Relaxed structures from a DFT study of the reaction O-V(NEtMe)3* + H2O → O-V(NEtMe)2(OH)* + HNEtMe (co-reactant's ligand exchange; following O-H* + V(NEtMe)4 → O-V(NEtMe)3* + HNEtMe; the grafted V is bonded to one O of the surface) on α-cristobalite SiO2(101) with 4.9 single silanols per nm²

They can include metastable forms and reference structures, such as a clean host or a free molecule. Learned potentials proposed many of the starting structures, and made any amorphous part.

A slab (C9H39N3O64Si32V, net moment 1 μB), relaxed in r2SCAN+rVV10 with the first 40 atoms held:
148
Lattice="12.8567 0 0 -2.0524 12.6918 0 0 0 27.5" pbc="T T F"
H 7.08 2.814 6
H 3.353 5.987 6
H -0.375 9.16 6
H 8.755 12.333 6
H 1.73 0.184 6.474
H 10.859 3.357 6.474
H 7.132 6.53 6.474
H 3.405 9.703 6.474
O 5.86 1.102 7.332
O 2.133 4.275 7.332
O 11.262 7.448 7.332
O 7.535 10.621 7.332
Si 6.589 2.542 7.355
Si 2.862 5.715 7.355
Si -0.866 8.888 7.355
Si 8.264 12.061 7.355
Si 2.254 0.295 7.843
O 9.267 0.518 7.773
Si 11.383 3.467 7.843
O 5.539 3.691 7.773
Si 7.656 6.64 7.843
O 1.812 6.864 7.773
Si 3.929 9.813 7.843
O 10.941 10.037 7.773
O 0 2.816 7.898
O 9.129 5.989 7.898
O 5.402 9.162 7.898
O 1.675 12.335 7.898
Si 5.232 0.017 8.345
O 2.383 1.84 8.29
Si 1.505 3.19 8.345
O 11.512 5.013 8.29
Si 10.634 6.363 8.345
O 7.785 8.186 8.29
Si 6.907 9.536 8.345
O 4.058 11.358 8.29
O 7.806 2.577 8.414
O 4.078 5.75 8.414
O 0.351 8.923 8.414
O 9.481 12.096 8.414
Si 10.777 11.238 8.849
Si 9.107 1.721 8.851
O 10.408 2.677 8.863
Si 5.377 4.892 8.857
O 6.681 5.846 8.864
Si 1.649 8.068 8.858
O 2.956 9.016 8.863
O -0.775 12.191 8.864
O 5.261 0.626 9.837
O 1.537 3.839 9.818
O 10.657 6.999 9.827
O 6.93 10.164 9.828
O 10.547 10.666 10.34
O 8.926 1.156 10.352
O 5.182 4.335 10.364
O 1.446 7.531 10.371
O 0.071 2.163 11.21
Si 0.852 3.583 11.247
O 9.154 5.357 11.223
O 5.444 8.519 11.248
Si 4.593 0.379 11.284
Si 9.965 6.758 11.257
Si 6.242 9.932 11.263
O 1.729 11.673 11.273
O 3.588 1.614 11.581
O -0.174 4.787 11.567
O 8.961 7.976 11.588
O 5.239 11.155 11.575
Si 9.382 1.385 11.889
Si 5.628 4.54 11.91
Si 1.885 7.735 11.92
Si 11.037 10.868 11.869
O -0.361 10.232 12.08
O 10.854 0.783 12.157
O 7.104 3.946 12.171
O 3.359 7.123 12.166
O 9.493 2.954 12.26
O 5.722 6.105 12.303
O -1.694 12.435 12.252
O 5.745 0.393 12.422
Si 12.41 1.135 12.359
O 2.005 3.596 12.38
Si 8.653 4.325 12.377
O 11.111 6.746 12.401
Si 4.906 7.495 12.391
O 1.987 9.281 12.366
O 7.393 9.936 12.399
Si 1.16 10.68 12.438
Si 3.324 2.72 12.73
Si -0.415 5.887 12.732
Si 8.723 9.086 12.745
O 8.322 0.614 12.826
O 4.579 3.735 12.849
O 0.838 6.902 12.84
O 9.98 10.1 12.831
Si 5.043 12.252 12.759
O -0.19 1.839 13.813
O 8.897 5.027 13.833
O 5.114 8.206 13.85
O 1.309 11.419 13.845
H 0.728 1.808 14.127
O 2.954 1.954 14.123
O -0.735 5.112 14.132
H 3.223 1.024 14.173
H -0.442 4.194 14.199
H 9.805 4.982 14.163
H 6.023 8.223 14.179
O 8.41 8.348 14.163
H 4.83 10.546 14.174
O 4.942 11.503 14.189
H 8.716 7.438 14.263
H -1.336 10.755 14.802
H 5.609 1.358 14.946
H 1.704 7.717 15.142
H 2.717 9.145 15.102
H 10.723 12.293 15.155
H 11.423 8.219 15.569
C -1.585 11.456 15.599
C 2.046 8.563 15.749
V 1.204 11.149 15.708
H -0.31 6.907 15.944
C 5.722 1.554 16.014
H 5.638 2.631 16.172
N 0.947 9.385 16.216
H 6.725 1.245 16.309
H 10.594 10.941 16.294
N -0.374 11.882 16.282
C -0.886 7.724 16.376
H 3.668 1.24 16.532
H 1.493 1.934 16.524
H 2.652 8.173 16.58
N 2.558 12.079 16.58
H -0.143 1.281 16.685
H 4.652 11.754 16.669
C 4.639 0.824 16.808
H 3.658 10.326 16.947
H 11.247 7.289 17.069
C 0.008 8.728 17.1
C 3.721 11.401 17.121
C 0.828 1.36 17.174
C -0.626 12.679 17.473
H -0.608 9.498 17.569
H 4.779 1.023 17.884
H 0.552 8.216 17.91
H 2.366 0.1 18.015
H 0.692 1.919 18.101
H -1.311 12.122 18.13
H 3.782 11.557 18.208

A slab (C9H39N3O64Si32V, net moment 1 μB), relaxed in r2SCAN+rVV10 with the first 40 atoms held:
148
Lattice="12.8567 0 0 -2.0524 12.6918 0 0 0 27.5" pbc="T T F"
H 7.08 2.814 6
H 3.353 5.987 6
H -0.375 9.16 6
H 8.755 12.333 6
H 1.73 0.184 6.474
H 10.859 3.357 6.474
H 7.132 6.53 6.474
H 3.405 9.703 6.474
O 5.86 1.102 7.332
O 2.133 4.275 7.332
O 11.262 7.448 7.332
O 7.535 10.621 7.332
Si 6.589 2.542 7.355
Si 2.862 5.715 7.355
Si -0.866 8.888 7.355
Si 8.264 12.061 7.355
Si 2.254 0.295 7.843
O 9.267 0.518 7.773
Si 11.383 3.467 7.843
O 5.539 3.691 7.773
Si 7.656 6.64 7.843
O 1.812 6.864 7.773
Si 3.929 9.813 7.843
O 10.941 10.037 7.773
O 0 2.816 7.898
O 9.129 5.989 7.898
O 5.402 9.162 7.898
O 1.675 12.335 7.898
Si 5.232 0.017 8.345
O 2.383 1.84 8.29
Si 1.505 3.19 8.345
O 11.512 5.013 8.29
Si 10.634 6.363 8.345
O 7.785 8.186 8.29
Si 6.907 9.536 8.345
O 4.058 11.358 8.29
O 7.806 2.577 8.414
O 4.078 5.75 8.414
O 0.351 8.923 8.414
O 9.481 12.096 8.414
Si 9.106 1.721 8.851
O 10.407 2.677 8.862
Si 5.378 4.891 8.853
O 6.679 5.848 8.863
Si 1.649 8.064 8.852
O 2.953 9.018 8.864
Si 10.783 11.238 8.854
O -0.776 12.198 8.863
O 5.247 0.68 9.809
O 1.527 3.835 9.823
O 10.649 7.008 9.823
O 6.897 10.158 9.834
O 5.193 4.308 10.349
O 1.439 7.481 10.344
O 8.931 1.153 10.353
O 10.619 10.665 10.358
Si 4.57 0.444 11.247
O 0.028 2.211 11.237
O 1.74 11.712 11.228
Si 0.838 3.614 11.258
O 9.142 5.401 11.25
Si 9.961 6.798 11.261
Si 6.235 9.984 11.297
O 5.441 8.574 11.357
O 3.536 1.648 11.563
O -0.167 4.835 11.58
O 8.972 8.031 11.585
O 5.248 11.223 11.595
Si 9.377 1.401 11.89
Si 5.645 4.543 11.887
Si 1.915 7.703 11.877
Si 11.076 10.908 11.896
O 3.373 7.066 12.117
O 10.842 0.788 12.183
O 9.51 2.976 12.231
O 7.113 3.935 12.171
O 5.758 6.111 12.236
O 2.047 9.273 12.222
O -0.31 10.319 12.198
O -1.682 12.482 12.237
O 5.723 0.495 12.369
Si 12.395 1.162 12.376
O 1.984 3.613 12.403
Si 8.658 4.338 12.381
O 11.115 6.797 12.396
Si 4.904 7.472 12.424
O 7.425 10.014 12.397
Si 1.253 10.667 12.376
Si 3.319 2.755 12.726
Si -0.412 5.942 12.739
Si 8.742 9.143 12.743
O 8.305 0.661 12.838
O 4.581 3.76 12.827
O 0.849 6.947 12.838
O 10.012 10.142 12.843
Si 4.994 12.324 12.768
O -0.199 1.83 13.845
O 1.565 11.336 13.834
O 8.897 4.999 13.854
O 5.015 8.026 13.942
H 0.72 1.794 14.149
O 2.992 2.01 14.142
O -0.76 5.197 14.148
H 2.512 11.366 14.052
H 9.81 4.975 14.172
O 8.427 8.419 14.166
O 4.693 11.608 14.162
H 3.412 1.154 14.294
H -0.383 4.322 14.292
H 8.712 7.507 14.282
H 5.876 8.323 14.258
H 8.332 12.617 14.69
H 7.363 11.148 14.812
H 7.029 2.18 15.047
H 9.256 2.62 15.444
H 5.381 2.693 15.418
C 7.79 11.97 15.388
H 10.845 1.88 15.676
C 6.277 2.218 15.837
V 5.009 12.102 15.944
H 8.516 11.55 16.098
N 6.737 12.681 16.094
C 9.939 2.205 16.188
H 3.048 10.493 16.223
N 5.973 0.877 16.308
H 7.115 9.041 16.438
H 3.827 8.952 16.509
H 6.661 2.873 16.631
H 3.975 1.366 16.709
H 10.213 3.003 16.882
C 3.697 9.955 16.929
C 9.272 1.062 16.952
H 5.818 8.023 17.082
N 4.954 10.658 17.101
C 4.803 0.806 17.168
H 2.426 12.454 17.237
C 6.564 8.775 17.343
H 8.424 1.443 17.525
H 9.987 0.645 17.677
H 3.141 9.879 17.874
H 7.265 8.316 18.044
C 5.922 10.014 17.962
H 6.698 10.746 18.199
C 5.057 1.338 18.576
H 5.343 2.39 18.558
H 5.438 9.742 18.913
H 5.859 0.77 19.052
H 4.158 1.246 19.188

A slab (C9H39N3O64Si32V, net moment 1 μB), relaxed in r2SCAN+rVV10 with the first 40 atoms held:
148
Lattice="12.8567 0 0 -2.0524 12.6918 0 0 0 27.5" pbc="T T F"
H 7.08 2.814 6
H 3.353 5.987 6
H -0.375 9.16 6
H 8.755 12.333 6
H 1.73 0.184 6.474
H 10.859 3.357 6.474
H 7.132 6.53 6.474
H 3.405 9.703 6.474
O 5.86 1.102 7.332
O 2.133 4.275 7.332
O 11.262 7.448 7.332
O 7.535 10.621 7.332
Si 6.589 2.542 7.355
Si 2.862 5.715 7.355
Si -0.866 8.888 7.355
Si 8.264 12.061 7.355
Si 2.254 0.295 7.843
O 9.267 0.518 7.773
Si 11.383 3.467 7.843
O 5.539 3.691 7.773
Si 7.656 6.64 7.843
O 1.812 6.864 7.773
Si 3.929 9.813 7.843
O 10.941 10.037 7.773
O 0 2.816 7.898
O 9.129 5.989 7.898
O 5.402 9.162 7.898
O 1.675 12.335 7.898
Si 5.232 0.017 8.345
O 2.383 1.84 8.29
Si 1.505 3.19 8.345
O 11.512 5.013 8.29
Si 10.634 6.363 8.345
O 7.785 8.186 8.29
Si 6.907 9.536 8.345
O 4.058 11.358 8.29
O 7.806 2.577 8.414
O 4.078 5.75 8.414
O 0.351 8.923 8.414
O 9.481 12.096 8.414
Si 10.775 11.238 8.849
Si 9.107 1.721 8.851
O 10.408 2.677 8.863
Si 5.377 4.892 8.858
O 6.681 5.845 8.864
Si 1.65 8.069 8.858
O 2.957 9.017 8.863
O -0.775 12.188 8.866
O 5.266 0.618 9.841
O 1.538 3.835 9.82
O 10.66 7 9.825
O 6.939 10.161 9.828
O 10.524 10.666 10.338
O 8.924 1.158 10.354
O 5.178 4.336 10.365
O 1.449 7.546 10.375
O 0.098 2.126 11.196
O 9.171 5.337 11.214
Si 4.604 0.358 11.289
Si 0.865 3.553 11.252
Si 9.975 6.742 11.256
O 5.473 8.5 11.252
Si 6.261 9.918 11.266
O 1.745 11.648 11.276
O 3.596 1.588 11.591
O -0.176 4.74 11.591
O 8.966 7.953 11.597
O 5.25 11.136 11.576
Si 9.388 1.375 11.89
Si 5.63 4.528 11.911
Si 1.894 7.736 11.924
Si 11.033 10.846 11.861
O -0.363 10.201 12.028
O 10.863 0.773 12.142
O 7.11 3.936 12.154
O 3.37 7.129 12.155
O 9.496 2.941 12.276
O 5.724 6.09 12.319
O -1.692 12.408 12.266
O 5.755 0.366 12.427
Si 12.419 1.116 12.354
O 2.018 3.567 12.385
Si 8.658 4.315 12.371
O 11.127 6.727 12.393
Si 4.917 7.487 12.395
O 1.98 9.274 12.405
O 7.414 9.925 12.4
Si 1.14 10.669 12.433
Si 3.337 2.694 12.741
Si -0.403 5.865 12.733
O 8.335 0.595 12.828
O 4.59 3.714 12.85
O 0.857 6.87 12.823
Si 8.735 9.065 12.754
O 9.998 10.073 12.842
Si 5.059 12.231 12.762
O -0.184 1.838 13.798
O 8.891 5.034 13.821
O 1.196 11.451 13.831
O 5.111 8.2 13.854
H 0.73 1.801 14.118
O 2.981 1.925 14.136
H 3.227 0.987 14.163
H 9.794 4.981 14.164
O -0.724 5.136 14.158
H 8.671 7.389 14.231
H 6.019 8.247 14.182
O 8.428 8.321 14.171
H 4.746 10.54 14.172
O 4.975 11.476 14.19
H -0.423 4.225 14.256
H -0.5 7.889 14.7
H -1.43 11.798 14.763
H 5.572 1.022 15.041
H -1.112 9.474 15.102
H 1.578 7.183 15.309
C -0.503 8.649 15.489
H 2.83 8.371 15.646
V 1.074 10.948 15.644
N 0.865 9.116 15.695
C -1.593 11.914 15.836
C 1.825 8.054 15.927
H 0.027 0.217 15.985
C 5.718 1.116 16.118
H 10.508 11.173 16.144
H 6.711 0.734 16.356
H 5.689 2.177 16.373
H 10.669 7.799 16.537
H 3.653 0.818 16.63
H 4.561 11.184 16.637
N 2.493 11.636 16.593
N -0.345 11.745 16.554
C -1.156 8.09 16.746
C 4.621 0.375 16.876
H 1.847 7.726 16.974
H 3.48 9.826 16.98
H -0.624 7.209 17.109
C 3.622 10.896 17.121
H -1.161 8.843 17.537
H 4.768 0.51 17.959
C -0.479 11.849 17.997
H 0.163 0.816 18.14
H 1.862 1.303 18.121
H 3.725 11.081 18.199
H -1.219 11.114 18.357
H 0.479 11.577 18.444
C 1.163 0.546 18.481
H 1.157 0.576 19.572

A slab (C9H39N3O64Si32V, net moment 1 μB), relaxed in r2SCAN+rVV10 with the first 40 atoms held:
148
Lattice="12.8567 0 0 -2.0524 12.6918 0 0 0 27.5" pbc="T T F"
H 7.08 2.814 6
H 3.353 5.987 6
H -0.375 9.16 6
H 8.755 12.333 6
H 1.73 0.184 6.474
H 10.859 3.357 6.474
H 7.132 6.53 6.474
H 3.405 9.703 6.474
O 5.86 1.102 7.332
O 2.133 4.275 7.332
O 11.262 7.448 7.332
O 7.535 10.621 7.332
Si 6.589 2.542 7.355
Si 2.862 5.715 7.355
Si -0.866 8.888 7.355
Si 8.264 12.061 7.355
Si 2.254 0.294 7.843
O 9.266 0.518 7.774
Si 11.383 3.467 7.843
O 5.539 3.691 7.774
Si 7.656 6.64 7.843
O 1.812 6.864 7.774
Si 3.929 9.813 7.843
O 10.942 10.037 7.774
O 0 2.816 7.898
O 9.129 5.989 7.898
O 5.402 9.162 7.898
O 1.675 12.335 7.898
Si 5.232 0.017 8.345
O 2.383 1.84 8.29
Si 1.505 3.19 8.345
O 11.512 5.013 8.29
Si 10.634 6.363 8.345
O 7.785 8.186 8.29
Si 6.907 9.536 8.345
O 4.058 11.358 8.29
O 7.806 2.577 8.414
O 4.078 5.75 8.414
O 0.351 8.923 8.414
O 9.48 12.096 8.414
Si 9.109 1.722 8.849
Si 10.776 11.239 8.85
O 10.408 2.679 8.864
Si 5.375 4.89 8.859
O 6.68 5.845 8.865
Si 1.65 8.064 8.856
O 2.954 9.018 8.864
O -0.774 12.188 8.866
O 5.23 0.629 9.847
O 1.533 3.868 9.8
O 10.669 7.004 9.824
O 6.949 10.162 9.827
O 10.528 10.683 10.346
O 8.945 1.157 10.353
O 5.18 4.325 10.365
O 1.455 7.489 10.355
O 0.157 2.121 11.178
Si 0.883 3.572 11.236
O 9.189 5.339 11.213
O 5.481 8.49 11.231
Si 4.608 0.368 11.32
Si 9.993 6.744 11.257
Si 6.271 9.907 11.26
O 1.768 11.646 11.289
O -0.186 4.732 11.592
O 8.981 7.954 11.596
O 5.265 11.123 11.582
O 3.597 1.568 11.715
Si 9.428 1.378 11.883
Si 5.651 4.512 11.906
Si 1.915 7.676 11.898
Si 11.051 10.855 11.866
O -0.35 10.189 12.009
O 10.909 0.791 12.138
O 7.134 3.916 12.135
O 3.398 7.083 12.136
O 9.525 2.943 12.27
O 2.059 3.63 12.332
O 5.766 6.079 12.297
O 2.011 9.226 12.322
O -1.663 12.41 12.292
O 5.795 0.371 12.426
Si 12.467 1.133 12.35
Si 8.676 4.31 12.363
O 11.144 6.735 12.395
Si 4.941 7.463 12.371
O 7.42 9.916 12.4
Si 1.169 10.609 12.391
Si -0.396 5.857 12.739
Si 8.748 9.066 12.748
O 8.382 0.585 12.818
Si 3.329 2.738 12.807
O 0.877 6.849 12.829
O 10.009 10.077 12.842
Si 5.094 12.236 12.751
O 4.627 3.712 12.872
O -0.13 1.893 13.775
O 8.899 5.023 13.818
O 5.16 8.179 13.828
O 1.286 11.275 13.834
H 0.81 1.966 14.027
O 2.819 2.168 14.227
H -0.442 4.205 14.239
H 9.804 4.975 14.157
O -0.733 5.122 14.156
H 8.71 7.403 14.243
H 6.071 8.165 14.152
O 8.437 8.326 14.168
H 4.983 10.531 14.18
O 4.993 11.495 14.191
H 3.172 1.432 14.813
H 10.397 11.78 14.995
H 3.182 9.783 15.081
H 10.86 9.474 15.255
H 3.399 12.638 15.405
H 0.762 0.287 15.516
V 0.986 11.389 15.633
H 5.256 1.653 15.81
C -1.79 12.056 15.821
N -0.776 11.026 15.988
C 5.006 0.631 16.13
H 2.896 8.385 16.096
H -0.522 8.945 16.086
C 3.059 9.473 16.121
C -1.324 9.682 16.095
N 3.555 0.448 16.185
H 5.181 9.277 16.452
N 1.854 10.11 16.64
H 11.61 0.456 16.905
C 4.327 9.778 16.912
H 4.527 10.849 16.927
H 1.862 1.329 17.027
H 10.959 9.555 17.02
H 5.487 0.451 17.098
C 10.246 12.319 17.079
C 2.93 1.239 17.244
H 3.341 2.257 17.204
H 9.652 11.447 17.357
H 4.253 9.42 17.94
H -1.962 12.575 17.919
H 1.471 8.55 17.997
C 1.463 9.648 17.955
H 0.457 9.995 18.191
C 3.112 0.659 18.643
H 2.135 10.015 18.741
H 0.576 12.375 18.714
H 4.166 0.533 18.892
H 2.667 1.317 19.392

A slab (C9H41N3O65Si32V, net moment 1 μB), relaxed in r2SCAN+rVV10 with the first 40 atoms held:
151
Lattice="12.8567 0 0 -2.0524 12.6918 0 0 0 27.5" pbc="T T F"
H 7.08 2.814 6
H 3.353 5.987 6
H -0.375 9.16 6
H 8.755 12.333 6
H 1.73 0.184 6.474
H 10.859 3.357 6.474
H 7.132 6.53 6.474
H 3.405 9.703 6.474
O 5.86 1.102 7.332
O 2.133 4.275 7.332
O 11.262 7.448 7.332
O 7.535 10.621 7.332
Si 6.589 2.542 7.355
Si 2.862 5.715 7.355
Si -0.866 8.888 7.355
Si 8.264 12.061 7.355
Si 2.254 0.294 7.843
O 9.266 0.518 7.774
Si 11.383 3.467 7.843
O 5.539 3.691 7.774
Si 7.656 6.64 7.843
O 1.812 6.864 7.774
Si 3.929 9.813 7.843
O 10.942 10.037 7.774
O 0 2.816 7.898
O 9.129 5.989 7.898
O 5.402 9.162 7.898
O 1.675 12.335 7.898
Si 5.232 0.017 8.345
O 2.383 1.84 8.29
Si 1.505 3.19 8.345
O 11.512 5.013 8.29
Si 10.634 6.363 8.345
O 7.785 8.186 8.29
Si 6.907 9.536 8.345
O 4.058 11.358 8.29
O 7.806 2.577 8.414
O 4.078 5.75 8.414
O 0.351 8.923 8.414
O 9.48 12.096 8.414
Si 9.099 1.718 8.841
Si 5.378 4.892 8.849
O 10.406 2.671 8.868
O 6.683 5.845 8.866
Si 1.652 8.065 8.854
O 2.955 9.019 8.863
Si 10.776 11.239 8.854
O -0.775 12.191 8.864
O 5.253 0.64 9.842
O 1.512 3.807 9.839
O 10.676 7 9.825
O 6.983 10.182 9.815
O 8.828 1.131 10.314
O 5.189 4.318 10.348
O 1.489 7.485 10.356
O 10.562 10.669 10.35
O 5.606 8.436 11.189
Si 4.667 0.36 11.325
Si 0.958 3.555 11.335
O 9.35 5.287 11.3
Si 10.078 6.73 11.29
Si 6.335 9.881 11.251
O 1.816 11.649 11.275
O 0.212 2.128 11.392
O 5.279 11.043 11.598
O -0.074 4.747 11.721
O 9.018 7.889 11.658
O 10.919 0.609 11.793
Si 9.449 1.258 11.798
O 3.67 1.553 11.759
Si 5.751 4.486 11.855
Si 2.027 7.694 11.872
Si -1.747 10.837 11.867
O 7.228 3.845 11.997
O -0.281 10.18 11.988
O 3.507 7.077 12.071
O 9.59 2.812 12.237
Si 8.766 4.189 12.326
O 5.889 6.044 12.269
Si 5.054 7.425 12.332
O 2.121 9.246 12.276
O -1.643 12.379 12.326
O 5.867 0.343 12.416
Si 12.368 1.042 12.381
O 2.185 3.625 12.383
O 11.264 6.784 12.385
O 7.492 9.911 12.382
Si 1.236 10.603 12.376
O 8.461 0.478 12.807
Si 3.465 2.738 12.841
Si -0.27 5.943 12.792
Si 8.804 9.054 12.761
O 10.093 10.02 12.841
Si 5.138 12.17 12.755
O 4.768 3.705 12.862
O 1.022 6.896 12.859
O 8.978 4.858 13.815
O 5.261 8.14 13.789
O 1.359 11.25 13.827
O 12.126 1.605 13.856
H 6.174 8.145 14.112
O 8.447 8.374 14.205
H 5.025 10.479 14.194
O 5.015 11.443 14.2
O 3.13 2.233 14.331
O -0.506 5.365 14.305
H -0.111 2.153 14.411
H 11.461 5.021 14.446
H 8.88 7.538 14.399
H 8.638 4.344 14.552
H 3.39 1.415 14.863
H 10.548 11.797 14.928
H 3.222 9.68 15.042
H 1.681 2.92 15.072
H 0.544 3.987 15.098
H 10.928 9.501 15.304
H 0.945 0.29 15.392
O 0.771 3.089 15.389
H 3.559 12.572 15.496
V 1.084 11.366 15.631
C -1.648 12.1 15.749
H 5.435 1.579 15.943
N -0.678 11.042 16.002
H 2.894 8.292 16.058
C 3.099 9.373 16.084
N 3.696 0.408 16.209
C 5.151 0.554 16.221
H -0.504 8.963 16.214
C -1.278 9.727 16.156
H 5.217 9.095 16.388
N 1.928 10.057 16.619
H 11.784 0.632 16.715
C 4.387 9.624 16.861
H 4.627 10.688 16.883
H 1.99 1.323 16.993
C 10.37 12.475 16.964
H 10.968 9.671 17.066
H 5.584 0.335 17.203
C 3.045 1.207 17.249
H 3.477 2.217 17.226
H 9.727 11.649 17.274
H 0.2 0.061 17.808
H 4.311 9.262 17.887
C 1.545 9.612 17.944
H 1.512 8.515 17.989
H 0.558 9.998 18.198
C 3.164 0.624 18.652
H 2.246 9.955 18.715
H 0.607 12.349 18.705
H 4.205 0.481 18.947
H 2.7 1.292 19.381

A slab (C9H41N3O65Si32V, net moment 1 μB), relaxed in r2SCAN+rVV10 with the first 40 atoms held:
151
Lattice="12.8567 0 0 -2.0524 12.6918 0 0 0 27.5" pbc="T T F"
H 7.08 2.814 6
H 3.353 5.987 6
H -0.375 9.16 6
H 8.755 12.333 6
H 1.73 0.184 6.474
H 10.859 3.357 6.474
H 7.132 6.53 6.474
H 3.405 9.703 6.474
O 5.86 1.102 7.332
O 2.133 4.275 7.332
O 11.262 7.448 7.332
O 7.535 10.621 7.332
Si 6.589 2.542 7.355
Si 2.862 5.715 7.355
Si -0.866 8.888 7.355
Si 8.264 12.061 7.355
Si 2.254 0.294 7.843
O 9.266 0.518 7.774
Si 11.383 3.467 7.843
O 5.539 3.691 7.774
Si 7.656 6.64 7.843
O 1.812 6.864 7.774
Si 3.929 9.813 7.843
O 10.942 10.037 7.774
O 0 2.816 7.898
O 9.129 5.989 7.898
O 5.402 9.162 7.898
O 1.675 12.335 7.898
Si 5.232 0.017 8.345
O 2.383 1.84 8.29
Si 1.505 3.19 8.345
O 11.512 5.013 8.29
Si 10.634 6.363 8.345
O 7.785 8.186 8.29
Si 6.907 9.536 8.345
O 4.058 11.358 8.29
O 7.806 2.577 8.414
O 4.078 5.75 8.414
O 0.351 8.923 8.414
O 9.48 12.096 8.414
Si 9.102 1.719 8.848
Si 5.381 4.894 8.837
O 10.409 2.67 8.865
O 6.679 5.852 8.863
Si 1.65 8.064 8.855
O 2.951 9.02 8.864
Si 10.776 11.24 8.855
O -0.771 12.187 8.865
O 1.568 3.81 9.831
O 10.69 7.013 9.818
O 6.923 10.184 9.825
O 5.226 0.604 9.859
O 8.858 1.157 10.337
O 5.221 4.275 10.317
O 1.471 7.468 10.349
O 10.537 10.7 10.358
O 0.166 2.073 11.213
O 9.273 5.298 11.191
O 5.435 8.571 11.242
Si 4.636 0.382 11.348
Si 0.906 3.508 11.265
Si 10.039 6.722 11.258
Si 6.273 9.956 11.283
O 1.776 11.674 11.395
O -0.146 4.691 11.587
O 8.999 7.9 11.616
O 3.644 1.616 11.713
O 5.305 11.177 11.672
Si 9.427 1.335 11.841
Si 5.754 4.562 11.813
O 10.891 0.673 11.928
Si 1.951 7.644 11.886
Si 11.057 10.845 11.885
O -0.335 10.19 12.004
O 7.202 3.914 12.094
O 5.882 6.138 12.097
O 3.436 7.047 12.122
O 9.594 2.897 12.236
Si 12.395 1.085 12.348
Si 8.755 4.268 12.335
Si 4.984 7.461 12.332
O 2.022 9.199 12.303
O 2.056 3.553 12.409
O 11.199 6.713 12.386
O 7.453 9.889 12.388
Si 1.177 10.578 12.434
O -1.682 12.384 12.375
O 5.813 0.419 12.456
Si -0.356 5.813 12.733
Si 3.452 2.824 12.761
O 4.683 3.865 12.802
O 0.924 6.802 12.823
Si 8.768 9.03 12.752
O 10.039 10.023 12.843
Si 5.101 12.283 12.848
O 8.419 0.601 12.857
O 12.442 1.875 13.756
O 8.964 4.973 13.796
O 5.207 8.007 13.842
O 1.252 11.15 13.93
H 9.867 4.931 14.141
O -0.685 5.056 14.14
H 6.101 8.266 14.098
H -0.49 4.107 14.16
H 8.674 7.365 14.235
O 8.46 8.304 14.18
O 3.359 2.273 14.305
O 5.011 11.622 14.308
H 0.157 1.505 14.49
H 3.118 8.805 14.676
H 4.185 11.433 14.8
H 4.053 2.62 14.871
H 2.209 7.304 14.885
H 2.051 1.458 15.149
H 10.304 11.699 15.12
C 2.633 8.164 15.411
H -1.19 9.635 15.387
H 1.441 0.12 15.648
H 4.239 0.494 15.63
O 1.256 1.075 15.562
V 1.396 10.66 15.696
H 9.354 10.382 15.803
C 10.185 11.061 15.997
H 5.927 0.623 16.117
H 3.415 7.796 16.089
N 1.629 8.907 16.149
H -0.594 7.298 16.179
H 0.8 6.233 16.315
C -1.406 10.253 16.266
C 4.963 0.166 16.382
N 3.009 11.405 16.361
N -0.223 11.065 16.555
C 0.212 6.983 16.843
H 9.916 11.691 16.847
H 11.268 9.562 17.105
H 4.142 9.826 17.082
C 1.057 8.179 17.27
H 4.869 11.41 17.3
H 4.65 0.568 17.355
C 3.92 10.859 17.359
H -0.23 6.506 17.719
C -0.289 11.761 17.829
H 1.878 7.834 17.917
H 0.453 8.869 17.862
H -1.12 12.471 17.875
H 0.63 12.324 18
H -0.408 11.045 18.655
C 3.381 10.899 18.785
H 2.459 10.319 18.859
H 3.169 11.919 19.111
H 4.108 10.476 19.481
